| formula | symmetry | functional | enthalpy of formation [eV/atom] |
|---|---|---|---|
| Zr2Mn5Sn3 | P4/nmm | r2SCAN | -0.27 |